According to PBEsol on r2SCAN+rVV10 geometries, rutile-phase TiO2 containing 2 Al in place of Ti and 1 vacant O site per 8 formula units ((110) epilayer, -1% biaxial strain, most stable atomic arrangement identified, sp. gr. Cm, ideal rutile crystal axes chosen so that a ≤ b) (remark: not checked against measurements) has an average aluminum Born charge along a of 3.43 e, a mean Born effective charge Z*_bb of Al of 3.43 e, an average dynamical effective charge of aluminum in the c direction of 3.49 e, an average titanium Born charge along a of 5.13 e, a mean Born effective charge Z*_bb of Ti of 5.13 e and an average dynamical effective charge of titanium in the c direction of 6.33 e.
According to ωB97M-V//ωB97X-D3(BJ), the gas-phase ligand exchange SiBr4 + Al(CH3)2Cl → SiBr3Cl + Al(CH3)2Br has a transmission coefficient κ (Eckart tunneling, highest TS, 100 °C) of 1, a transmission coefficient κ (Eckart tunneling, highest TS, 200 °C) of 1, a transmission coefficient κ (Eckart tunneling, highest TS, 300 °C) of 1 and a transmission coefficient κ (Eckart tunneling, highest TS, 400 °C) of 1.
According to LC-ωPBE, a Si dangling bond (backed by three O) near the interface of SiO2 on Si(001) (model 3) (3.6 Å into the amorphous SiO2 from interface 2, total charge 0, reaction: Si• + H2 → Si-H + H) (remark: one path at one site in one model; the same calculation in HSE06 missed its lab check) has a relative energy of the initial state (zero: separated neutral dangling bond and H2 gas molecule) of 0.04 eV, a transition-state energy relative to the isolated neutral dangling bond and gas-phase H2 of 0.56 eV, a formation energy of the final state from the neutral dangling bond and gas-phase H2 of 0.29 eV and a reaction energy from isolated reactants to isolated products of 0.26 eV.
According to r2SCAN+rVV10 with PBEsol's Born charges and ε∞, rutile-phase TiO2 containing 2 Y in place of Ti and 1 vacant O site per 12 formula units (lowest in energy of the configurations sampled, zero-stress P1 structure, undistorted rutile axes a ≤ b, monodomain at 0 K with strain held fixed) (remark: this method missed its lab check; the rutile cell can't hold a distortion that may lower it; functionals disagree on whether it's polar; the soft mode is very sensitive to the pseudopotentials; seems to include a switch that may be irreversible; the cell is polar, so this may be a frozen ferroelectric's response; undoped rutile TiO2 comes out much too soft) has an effective k value along b over ±1 MV/cm of 74.0, an induced dipole moment per unit volume along b at 1 MV/cm (dielectrically stiffer sense) of 3.83 μC/cm2, an energy stored per unit volume in a 1 MV/cm field along the stiffer of the ±b directions of 1.90 J/cm³, a change in polarization on applying 1 MV/cm along the softer of the ±b directions of 9.11 μC/cm2 and a stored energy density at 1 MV/cm along the b axis for the softer field polarity of 1.88 J/cm³.
According to binary-encounter-Bethe (BEB) theory on Hartree-Fock orbitals with an ωB97M-V threshold, gaseous YCl2(SH) (name: dichloro(sulfanyl)yttrium) (remark: not checked against measurements; Hartree-Fock's electronic state may differ from DFT's) has a Maxwellian electron-impact ionization rate coefficient at T_e = 2 eV of 3.5e-16 m³/s, a Maxwellian electron-impact ionization rate coefficient at T_e = 3 eV of 3.1e-15 m³/s, a Maxwellian electron-impact ionization rate coefficient at T_e = 5 eV of 2.1e-14 m³/s and a Maxwellian electron-impact ionization rate coefficient at T_e = 10 eV of 1.1e-13 m³/s.
According to PBEsol, Ru-site Al at the commensurate RuAl(110)/3C-SiC(111) heterointerface, Si-terminated on the SiC side (SiC strained 0.8% and -1.3% to fit a 13:20 surface-cell match at 16.1°, antisite density one per 1.64 nm²) (remark: the same calculation in r2SCAN missed its lab check; an idealized interface, with no sites tried inside the SiC; includes a transfer of charge that parted faces wouldn't have) has a negative of the Rice–Wang embrittling potency for an antisite atom on the SiC fracture surface of 0.04 eV.
According to r2SCAN+rVV10, Sc-doped AlN in the planar-constrained layered hexagonal phase (16.7% overall cation substitution, dopants only in every other (0001) plane) (Al40Sc8N48 supercell, zero stress) (remark: not checked against measurements) has a total energy difference with respect to the wurtzite phase of 151.9 meV per formula unit.
According to r2SCAN-D4//ωB97X-D3(BJ), the gas-phase dissociative electron attachment e⁻ + SnEt2Cl → SnEtCl + C2H5⁻ (remark: not checked against measurements) has a thermochemical threshold E_th(0 K) of 1.63 eV.